According to GGA-PBEsol, the neutral V_Sb defect (site 1 of 2) in a sheet of Sb3Se4 (28-atom supercell) has a vertical distance between the top and bottom atoms of 9.971 Å, an average outward displacement of the defect's nearest neighbors of 0.058 Å and a maximum change in position of a host atom of 0.259 Å.

According to GGA-PBEsol, a neutral Br-on-Cl antisite in a sheet of Bi2O2ClBr (under -2% of biaxial strain in its plane, 24-atom cell) has a vertical distance between the top and bottom atoms of 5.836 Å, an average outward displacement of the defect's nearest neighbors of -0.001 Å and a maximum change in position of a host atom of 0.008 Å.

At the r²SCAN level, the neutral V_Sn defect in a sheet of ZrTi2Sn2Se10 (30-atom supercell) shows a vertical distance between the top and bottom atoms of 3.501 Å.

According to GGA-PBEsol, the neutral V_S defect (site 2 of 3) in a sheet of Sb2S3 (30-atom supercell) has a vertical distance between the top and bottom atoms of 3.025 Å, an average outward displacement of the defect's nearest neighbors of -0.139 Å and a maximum change in position of a host atom of 0.560 Å.

At the GGA-PBEsol level, a (110) slab of Na2LiCoH6 (thickness ≈ 7 Å, Cl substituted for the outermost H) shows a vertical distance between the top and bottom atoms of 8.644 Å and a d_NN between a substituted site and the rest of the film of 2.250 Å.

At the r²SCAN level, a neutral Te vacancy in a sheet of InSiTe3 (30-atom cell) shows a vertical distance between the top and bottom atoms of 3.909 Å and a maximum change in position of a host atom of 0.479 Å.

At the HSE06 level, the neutral V_Ca defect in a sheet of Ca2PbBr6 (27-atom supercell) shows a vertical distance between the top and bottom atoms of 3.546 Å, an average outward displacement of the defect's nearest neighbors of 0.321 Å and a maximum change in position of a host atom of 0.691 Å.